H-passivated Si(001)-(2×1), reaction PH3(g) + H* → PH2* + H2(g) (exchange with a surface group; the two bonds swap partners) at a surface Si atom, cell cross-section 2.36 nm² parallel to the surface by transition-state theory on ωB97M-V//r²SCAN+rVV10 with a CCSD(T) cluster correction (remark: not checked against measurements) => log10 r (r in s⁻¹ per free site), from the gas phase at 1 Torr and 400 °C -14.3, log10 r (r in s⁻¹ per free site), from the gas phase at 1 Torr and 600 °C -10.3, log10 r (r in s⁻¹ per free site), from the gas phase at 1 Torr and 800 °C -7.7, log10 r (r in s⁻¹ per free site), from the gas phase at 1 Torr and 1000 °C -5.9, base-10 logarithm of the rate constant (s⁻¹) at 400 °C, with the adsorbed state as the initial state -6.6, base-10 logarithm of the rate constant (s⁻¹) at 600 °C, with the adsorbed state as the initial state -2.3